First-principles data

At the HSE06 on r2SCAN geometries level, an O atom (bonded to 2 Ga and 1 Zn; 2.76 Å from the defect) at interstitial H (charge -1; as a hydroxyl; nearest metals Zn at 2.4 Å, Ga at 2.5 Å, Zn at 2.5 Å, Zn at 2.5 Å and Ga at 3.0 Å) in amorphous oxide of Ga and Zn in the atomic ratio 1:2 (remark: such values missed their lab check; a learned potential made the glass; metals trap two of the electrons, and in HSE06 such forms are almost never as stable as charge +1) shows a quadrupole coupling C_Q of ¹⁷O of 5.20 MHz.
According to rev-vdW-DF2, the dissociation of adsorbed Al(CH3) into adsorbed Al and CH3 on the Mo(111) surface (remark: this method puts whole depositions too far uphill) has a reaction energy (each species adsorbed separately) of -0.21 eV.
According to RPBE//rev-vdW-DF2, the dissociation of SiH4* into SiH3* and H* on the Si-terminated C54 TiSi2(111) surface precovered with 17.6 Ti atoms/nm² (periodic surface cell of 1.36 square nanometres) (remark: the program warned about an electronic state; the saddle is mainly another motion than the bond's breaking; the clean surface's value is doubtful; it binds differently on the clean surface) has an energy of the transition state less that on the clean surface, both relative to the gas of -0.17 eV.
At the hybrid DFT (HSE06) level, Ag on Si's site in 4H-SiC in P63mc (on the hexagonal site of Si, net spin 2 μB at charge +1 and 3 μB at charge 0) (remark: such values missed their lab check) shows an emission width at 0 K (electron capture at charge +1) of 0.31 eV.
At the ωB97X-D3(BJ) level, gaseous GeO(OH)2⁻ (doublet, anion of: dihydroxooxogermanium) shows a zero-point energy of 0.794 eV, a lowest harmonic wavenumber of 201 cm-1 and a highest harmonic wavenumber of 3860 cm-1.
According to r2SCAN+rVV10, polar orthorhombic (Pca21) HfO2 with Bi on 12.5% of the cation sites and compensating vacancies on 3.12% of the O sites (0 GPa, Hf28Bi4O62 quasirandom supercell, single configuration) (remark: not checked against measurements) has a lattice constant a of 5.315 Å, a lattice constant b of 5.073 Å and a lattice constant c of 5.101 Å.
At the ωB97M-V//PBE0-D3(BJ) level, the gas-phase reaction SbCl2(OtBu) → SbCl2 + OtBu (remark: not checked against measurements) shows a bond dissociation enthalpy at 298 K of 300.5 kJ/mol, a Gibbs energy of reaction at 298 K and 1 bar of 246 kJ/mol, a Gibbs energy of reaction at 500 K and 1 bar of 207 kJ/mol and a Gibbs energy of reaction at 700 K and 1 bar of 168 kJ/mol.
At the r2SCAN+rVV10 level, the reaction WF6 → WF5* + F* at a full inhibitor layer of acetylacetone (enol) (bound by Hacac + NH2* → C5H7O2* + NH3; 3.4 per nm²), less one molecule per cell, on a-Si3N4 slab terminated by NH2 (4.3 nm⁻²) and NH (4.3 nm⁻²) (1.16 nm² periodic slab model) (remark: not checked against measurements; a product has no bond to the surface, and might desorb; a surface atom is drawn up, over an unknown barrier; its edge-sharing tetrahedra may be unusually reactive; one patch of a glass that a learned potential made; the slab has a lower form) shows a reaction energy (from the separated reactants to the adsorbed products) of -1.20 eV.
According to r2SCAN+rVV10, monoclinic P21/c Hf0.5Zr0.5O2 with 9.38% cation-site Pb doping and 4.69% of O sites vacant for charge compensation (0 GPa, Zr15Hf14Pb3O61 quasirandom supercell, single configuration) has an effective coordination number of O of 3.2 and a mean bond length of O of 2.131 Å.
According to B3LYP-D4/C-PCM with no outer waters, aqueous [MoO2(C7H5O3)(OH)(H2O)] (distorted octahedral, singlet, ligand bound by 1 carboxyl O and 1 phenolic O, protonated at carboxyl O; ligand, in any protonation state: salicylate) has a O-H bond length of the most positive H of 0.977 Å, a zero-point energy of 403.7 kJ/mol and a coordination number of Mo of 6.
According to hybrid DFT (HSE06), S adatom, Se side, on free-standing monolayer Janus 2H-MoSSe (remark: such sites, shapes and spins missed their lab check) has a net spin moment (charge 0) of 0.0 μB and a net spin moment (charge -1) of 1 μB.
At the rev-vdW-DF2 level, CHOH(ads) on Si-terminated MoSi2(112), tetragonal phase (remark: this method missed its lab check; the surface itself rearranges) shows a formation energy (against CH4(g), H2O(g) and H2(g)) of 1.35 eV.
According to RPBE-D3//r2SCAN+rVV10, atomic F adsorbed on α-cristobalite SiO2(101) with 4.9 Si-CH3 per nm² (coverage 0.61 per nm²) (remark: not checked against measurements; at best metastable, as a reacted form is lower in r2SCAN+rVV10; a bond of the surface opens) has an adsorption energy (negative if bound) of -0.78 eV and an adsorption energy (against half a free F2 molecule) of 0.20 eV.
At the PBE0-D3(BJ)/SMD//B3LYP-D4 level, the aqueous Si-Si cleavage reaction between NH3 and the SiH2(SiH3)-SiH3 cluster model of silicon (with 3 extra water molecules treated explicitly, 1 mol L⁻¹ etchant, direct pathway involving no adduct) (remark: this method missed its lab check; the change with temperature is unreliable) shows a log10 of the Eyring rate per bond in s⁻¹ (80 °C, 1 mol/L of etchant) of -10.3.
According to optB86b-vdW on r2SCAN geometries, Si migration by the interstitial mechanism in TiN in Fm-3m (remark: not checked against measurements) has a migration barrier (in all three dimensions) of 2.26 eV and a solution energy at the highest saddle (against bulk Si) of 10.28 eV.
According to ωB97M(2) with measured sublimation enthalpies and rev-vdW-DF2's formation energy of the solid, the reaction Sc(acac)3(g) + 3 [Al(N(CH3)2)3]2(g) → Al3Sc(s) + 3 Al(N(CH3)2)2(acac)(g) + 12 CH3NCH2(g) + 6 H2(g) (acac: acetylacetonate) (remark: the same calculation in ωB97M-V missed its lab check) has a reaction enthalpy at 298 K of 21.51 eV.